Q: What does ωB97M-V//ωB97X-D3(BJ) give for the gas-phase dissociative electron attachment e⁻ + Si2H5(NiPr2) → SiH3SiH2N(CH(CH3)2)CHCH3⁻ (rearranged) + CH3 (parent molecule: (diisopropylamino)disilane) (remark: not checked against measurements)?
A: The thermodynamic threshold (T = 0 K) is 2.09 eV.

Task: estimate the r²SCAN result for an O atom (bonded to 1 In, 1 Ga and 2 Zn; 3.59 Å from the defect) at an O vacancy (charge +2; the missing O was bonded to 1 In and 3 Zn; nearest metals Zn at 2.0 Å, Zn at 2.1 Å, In at 2.3 Å, Zn at 2.6 Å and In at 3.2 Å) in amorphous-phase InGaZnO4 (remark: not checked against measurements; a learned potential made the glass; without the cell's charged background, about 0.2 eV higher per unit of positive charge; with the core hole its sign may differ).
Answer: initial-state O 1s core-level shift (CLS) from the mean O binding energy in the defect-free film 0.23 eV and O 1s BE shift (initial state only, same atom, defective minus pristine) 0.11 eV

Q: What does r²SCAN+rVV10 give for the removal of one surface atom as H2O(g) on initially bare bixbyite In2O3(111) surface at an adsorbed HF coverage of 3.4 nm⁻² (in-plane supercell area: 1.78 nm2) (remark: not checked against measurements; a rebuilt layer, which a real surface needn't reach; an upper bound)?
A: The lowest removal energy found among the sites, with any ligands supplied by the surface is 1.35 eV.

Q: What does r²SCAN + spin-orbit coupling + Boltzmann transport with a constant relaxation time give for Ti2Ga3 in #83 (relaxed using the r2SCAN functional) (remark: the same calculation in r2SCAN missed its lab check on Hall coefficients for a constant mean free path; the mean Hall coefficient's sign depends on the scattering that is assumed)?
A: The ordinary low-field Hall coefficient RH for B ∥ a at 295 K (negative for electrons) is 0.196 ×10⁻¹⁰ m³/C, the ordinary part of the weak-field Hall coefficient at 295 K for H//c (RH < 0 if electron-like) is -1.99 ×10⁻¹⁰ m³/C and the direction-averaged ordinary low-field Hall coefficient RH at 295 K (negative for electrons) is -0.531 ×10⁻¹⁰ m³/C.

Task: estimate the r²SCAN+rVV10 result for the reaction Si-O + NH3 → Si-NH2 + H-O of one molecule with one Si-O bond in glassy phosphosilicate network of composition Si32P4O74 with 0.125 P atoms per Si (at one 1.65 Å bond picked for a low transition state, with the attacked Si bonded to 4 O, and the leaving O to 1 P and 1 Si at an angle of 153° to the bond, at the transition state) (remark: the glass is a bond-switching model; the highest of 2 saddles).
Answer: distance of the departing oxygen atom from the attacked silicon atom 3.83 angstrom, Si–N distance (attacked atom to the molecule's N) 1.67 angstrom, d(N_molecule–H_transferred) 2.69 angstrom and d(O_leaving–H_transferred) 0.97 angstrom

Q: What does r²SCAN give for substitutional Tc (TcSi) in Si (most stable geometry for each charge state)?
A: The relaxation volume in charge state +1 with the Fermi level at the valence band maximum is 3.0 Å3, the relaxation volume (charge state +1, electron reservoir at the CBM) is 0.2 Å3, the biaxial strain coefficient of the formation energy ((001) plane, tensile strain positive) in charge state +1, Fermi energy at the valence-band maximum is -23 meV/% and the formation energy strain slope, uniaxial tension ∥ [110], q = +1, EF − E_VBM = 0 is -11 meV/%.

Q: What does RPBE give for Ni2 cluster on Al(111) (most stable cluster geometry obtained, surface reaction not included) (remark: the same calculation in r2SCAN+rVV10 missed its lab check)?
A: The energy per atom to break the cluster up completely into isolated adatoms on the surface is 0.16 eV, the E_detach (one atom to an isolated adatom) is 0.31 eV, the energy per metal atom referenced to the bulk phase of the metal is 0.32 eV and the average energy per atom needed to remove all atoms of the cluster from the surface to vacuum as free atoms is 3.81 eV.

Task: estimate the rev-vdW-DF2 result for Ag in place of one Si atom in the top plane of the Si-terminated IrSi(011) surface (axes b < a < c).
Answer: Ag height above the topmost atoms of the clean surface 0.65 angstrom, off-site relaxation distance of silver 0.65 angstrom, distance from the silver atom to its nearest iridium neighbor 2.75 angstrom, distance from the silver atom to its nearest silicon neighbor 2.87 angstrom, Bader net atomic charge Q(Ag) 0.11 e and Δr_max (host atoms) 0.21 angstrom

Task: estimate the r²SCAN+rVV10 with PBEsol's Born charges and ε∞ result for perovskite KNbO3 ((001) film at +2% biaxial strain, space group Amm2, pseudocubic axes a ≤ b, single domain at 0 K and fixed strain) (remark: this method missed its lab check; the cell is polar, so this may be a frozen ferroelectric's response).
Answer: cross-plane relative permittivity εr from the D–E chord between ±1 MV/cm 93.1, out-of-plane induced polarization at 1 MV/cm 8.15 μC/cm² and stored energy density U (E = 1 MV/cm, out of plane) 3.87 J/cm³

Q: What does HSE06-D3(BJ)//r²SCAN+rVV10 give for the ligand transfer O* + BF3 → O-BF2* + F*, which hands F to a top Hf atom (originally bonded to 6 O) on uncovered monoclinic HfO2 (-111) (in-plane supercell area: 1.31 nm2) (remark: not checked against measurements; a higher saddle may lie on the way; the saddle covers only a later part of the step)?
A: The intrinsic activation energy (relative to the adsorbed reactant) is 0.43 eV and the TS energy relative to separated reactants is -2.00 eV.

Task: estimate the r²SCAN+rVV10 result for PhSH adsorbed on bare W(110) (intact molecule, surface coverage 0.88 nm^-2) (remark: at best metastable, as a reacted form is lower in r2SCAN+rVV10).
Answer: shortest bond from adsorbate C to surface W 2.18 angstrom, shortest bond from adsorbate S to surface W 2.41 angstrom, largest change in C-C bond length on adsorption 0.087 angstrom, largest change in S-H bond length on adsorption 0.047 angstrom and largest change in C-H bond length on adsorption 0.024 angstrom

Q: What does r²SCAN give for the hcp Ru(0001) / 7.1 N atoms per nm² / fcc Rh(111) junction (bottom-up layer order, up to 0.3% applied strain, close-packed rows parallel) (remark: an idealized interface)?
A: The q_Bader(N), interlayer average is -0.91 e, the closest N-Ru approach is 1.90 angstrom and the closest N-Rh approach is 1.88 angstrom.

Task: estimate the r²SCAN+rVV10 result for sphalerite-structure Ga0.75Sc0.25N:Lu (12.5 at.% of cations) (stress-free, Ga30Sc12Lu6N48 SQS supercell, one configuration).
Answer: cell volume divided by the number of cation sites 25.27 Å3

Task: estimate the ωB97M-V/C-PCM//B3LYP-D4 result for SiF(OSiH3)3 + H3PO4 = SiF(OSiH3)2(OP(O)(OH)2) + SiH3(OH) (aqueous, forward reaction) (non-ionized species at 1 mol·L⁻¹ in pure water, solvent not modeled explicitly) (remark: checked against only a few measurements).
Answer: ΔG at 25 °C 20.5 kJ mol⁻¹

Task: estimate the rev-vdW-DF2 result for SiH3N(C(CH3)(NCH(CH3)2))(CH(CH3)2)(ad) on the (100) face of CoSi ending in a mixed Co–Si layer (remark: this method missed its lab check; some starts fell apart, so it may be short-lived).
Answer: adsorption energy ΔE_ads (exothermic negative) -2.53 eV and formation energy (gas-phase reference states: CH4, NH3, SiH4, H2) 3.94 eV

Q: What does transition-state theory on r²SCAN+rVV10 give for the reaction Ge-O + H2O → Ge-OH + H-O of one molecule with one Ge-O bond in amorphous GeO2 (at one 1.75 Å bond picked as typical, with the attacked Ge bonded to 4 O, and the leaving O to 2 Ge at an angle of 132° to the bond) (remark: not checked against measurements; a learned potential made the glass; other bonds change too; the attacked bond doesn't fully break; no tunnelling or back reaction)?
A: The log₁₀(k0/s⁻¹) at 25 °C, with the zero-point term absorbed into the prefactor k0 is 14.7, the log₁₀ of the elementary-step rate constant in s⁻¹ once the molecule has reached the bond, at 400 °C is 3.9, the log10 per-bond rate (s⁻¹, equilibrated with 1 bar of gas, 400 °C) is 0.4, the log₁₀(k0/s⁻¹) at 400 °C, with the zero-point term absorbed into the prefactor k0 is 13.6, the log₁₀ of the elementary-step rate constant in s⁻¹ once the molecule has reached the bond, at 900 °C is 7.7 and the log10 per-bond rate (s⁻¹, equilibrated with 1 bar of gas, 900 °C) is 2.6.

Task: estimate the ωB97X-D3(BJ) result for gaseous ReBr2⁺ (quintet, cation of: rhenium dibromide).
Answer: E_ZPE 0.044 eV

Task: estimate the HSE06 on r²SCAN geometries result for an extra Zn atom in OSG (SiCOH) with a methyl group on every Si (charge state +1, EF at midgap, averaged over the lowest-energy site of each cell) (remark: not checked against measurements; the glass is a bond-switching model).
Answer: solution energy (atomic Zn reference) 1.25 eV

Task: estimate the a collision-limit estimate on r²SCAN-D4//PBE0-D3(BJ) result for the gas-phase reaction Rh(EtCp)(C2H4)2 → Rh(C2H4)2 + EtCp (remark: not checked against measurements).
Answer: log10 of the upper limit to the high-pressure-limit rate constant (s⁻¹) at 200 °C -15.7, log10 of the upper limit to the high-pressure-limit rate constant (s⁻¹) at 300 °C -9.3 and log10 of the upper limit to the high-pressure-limit rate constant (s⁻¹) at 400 °C -4.9

Task: estimate the r²SCAN+rVV10 result for isolated Co atom on defective free-standing ML 1T-TiS2 (one V_S, upper S sublayer) (adsorption geometry, approach from the underside).
Answer: QTAIM charge of Co 0.45 e, local magnetic moment on the Co atom from Hirshfeld partitioning 1.68 Bohr magnetons, total magnetization 0.99 Bohr magnetons, d_min(Co–S) 2.12 angstrom and d_min(Co–Ti) 2.68 angstrom

Q: What does RPBE//r²SCAN+rVV10 give for the reaction O(surface) + F2(g) → 2 F(surface) + 1/2 O2(g) on fluorinated ZrO2(-111) (monoclinic, rearranged, with F) following O → 2 F substitution at 0.8 sites/nm² (in-plane supercell area: 1.33 nm2) (remark: not checked against measurements; a rebuilt layer, which a real surface needn't reach)?
A: The coverage-averaged reaction energy, 0 → this coverage is -3.40 eV.

Task: estimate the PBE0-D3(BJ)/SMD//B3LYP-D4 result for the aqueous cleavage of the Ge-H bond of Ge(GeH3)(OH)2-H (a cluster model of germanium) by HF (3 further explicit waters, etchant at 1 mol/L, associative path) (remark: this method missed its lab check).
Answer: complexation free energy at 25 °C (reactant complex minus separated reactants) 14.8 kJ mol⁻¹, Gibbs free energy of the intermediate (adduct) relative to the separated reactants at 25 °C 61.8 kJ mol⁻¹, ΔG_TS2 (Ge-H breaking + H transfer, T = 25 °C, relative to the free reactants) 110.5 kJ mol⁻¹ and ΔGPC relative to isolated reactants (T = 25 °C) -8.3 kJ mol⁻¹

Q: What does r²SCAN+rVV10 on rescaled PBEsol geometries give for CoSi2 (1 1 0) (CaF2 type, unreconstructed, vicinal of (111), intact Si-Co-Si terrace layer, 2nd lowest-energy edge (PBEsol, midpoint μ), min. CN = 3 at Si, ΔN_Si = +1 per period vs. bulk + terraces) (remark: not checked against measurements)?
A: The vacuum work function is 5.09 eV.

Task: estimate the transition-state theory on optB88-vdW//r²SCAN+rVV10 result for the reaction C5H13O3Si* + H2O → C5H14O3Si + OH* at a full inhibitor layer of trimethoxy(propyl)silane (bound by Si(nPr)(OMe)3 + H* → SiC5H13O2* + CH4O; 2.0 per nm²) on amorphous TiO2 with 4.1 OH per nm² (1.46 nm² cell, gas at 10 Pa) (remark: r2SCAN+rVV10 missed its lab check on layers' densities and losses; one patch of a glass that a learned potential made; the reference surface relaxed to a lower form; with estimated vibrations).
Answer: Arrhenius activation energy of the reaction from the adsorbed state at 250 °C 1.17 eV, log10 k_fwd (k_fwd in s⁻¹, adsorbed reactant) at 250 °C 1.4, log10 of the back-reaction rate constant in s⁻¹ at 250 °C 10.7, Arrhenius activation energy for desorption of the gaseous product at 250 °C 1.29 eV, log10 k_des (k_des in s⁻¹) for the gaseous product at 250 °C 7.1 and log10 of the reaction probability at 250 °C -11.4

Q: What does HSE06 on r²SCAN+rVV10 geometries give for a missing O atom at the (100) 180° domain wall of ferroelectric orthorhombic Hf0.5Zr0.5O2 (space group Pca2₁) (with the tetragonal pattern reversed and the polar layers in register, cations ordered in planes that alternate along c, charge +2, defect at (0.25, 0.75, 0.25) of the non-polar parent's cell, 3-fold O site, one defect per 51 Å² of wall) (remark: not checked against measurements; the wall slides freely from some places; the wall is held partway through a step, so it depends on the defects' spacing; uncorrected for its images' field, which can attract the wall)?
A: The trapping energy of the defect at the domain wall, positive if attractive is 1.201 eV.

Task: estimate the ωB97M-V//ωB97X-D3(BJ) result for gaseous ScCl2(SMe) (name: dichloro(methanethiolato)scandium).
Answer: E(cation, optimized) − E(cation, neutral geometry) -0.58 eV and ΔE_relax (anion, neutral geometry → anion geometry) -0.27 eV

Q: What does harmonic transition-state theory on RPBE//rev-vdW-DF2 give for HfHNCl* → HfHN* + Cl* on Hf/N-terminated HfN(100) (remark: the program warned about an electronic state)?
A: The log10 of the rate constant of the forward reaction in s⁻¹ at 200 °C is 4.1, the log10 of the rate constant of the forward reaction in s⁻¹ at 300 °C is 5.6, the log10 of the rate constant of the forward reaction in s⁻¹ at 400 °C is 6.7 and the log10 of the reverse rate coefficient in s⁻¹ per surface site at 300 °C, for unit coverages of the reacting species is 8.6.

Q: What does r²SCAN+rVV10 give for ZrO2:Ba (Pca2₁, 3.12% cation-site substitution, 1.56% of O sites vacant for charge balance) ((111) thin film, in-plane biaxial strain +2%, one Zr31BaO63 quasirandom supercell, homogeneous ferroelectric switching along the polar/spacer layer-exchange path)?
A: The VTS per cation is 34.80 Å3 and the calculated band gap (at the transition state) is 4.25 eV.

Q: What does r²SCAN-D4//ωB97X-D3(BJ) give for gaseous InEtCl (name: chloro(ethyl)indium) (remark: not checked against measurements)?
A: The vertical ionization potential is 7.73 eV, the IP_ad is 6.93 eV, the vertical first electron affinity is 1.48 eV, the adiabatic electron affinity Eea is 1.89 eV and the vertical detachment energy of the anion is 2.09 eV.

Q: What does r²SCAN+rVV10//rev-vdW-DF2 give for NH3 adlayer on the Ru(10-15) surface (periodic surface cell of 1.35 square nanometres)?
A: The mean adsorption energy (per adsorbate, negative for favorable adsorption) at a surface density of 0.7 nm⁻² is -1.48 eV, the mean adsorption energy (per adsorbate, negative for favorable adsorption) at a surface density of 3.0 nm⁻² is -1.28 eV, the mean adsorption energy (per adsorbate, negative for favorable adsorption) at a surface density of 4.4 nm⁻² is -1.13 eV and the mean adsorption energy (per adsorbate, negative for favorable adsorption) at a surface density of 5.9 nm⁻² is -1.04 eV.

Task: estimate the r²SCAN molecular dynamics result for the recoil ejection of CH3 from the surface of amorphous SiO2 with 2.1 OSiMe3 and 2.1 OH per nm² (recoil: 4.962 eV to whole CH3, direction: outward normal, surface attachment: 1 C-Si bond, depth of group's C below highest atom: 0.92 Å, cell: 1.45 nm², temperature: 0 K, one trajectory) (remark: a learned potential made the glass).
Answer: potential energy change at 6.7 fs 0.93 eV, potential energy change at 14.48 fs 2.13 eV, potential energy change at 25.83 fs 3.20 eV, potential energy change at 40.74 fs 3.80 eV and potential energy change at 63.24 fs 4.02 eV

Q: What does LAK on r²SCAN geometries give for an O atom (bonded to 2 Ga and 2 Zn; 3.50 Å from the defect) at an O vacancy (charge +2; the missing O was bonded to 3 Ga; nearest metals Ga at 2.4 Å, Ga at 2.5 Å, Ga at 2.6 Å, Ga at 2.8 Å and Zn at 3.0 Å) in amorphous ternary oxide containing gallium and zinc in a mole ratio of 2 to 1 (remark: such values missed their lab check; a learned potential made the glass; includes a lasting rearrangement of the glass)?
A: The ¹⁷O quadrupolar coupling constant C_Q is -2.95 MHz.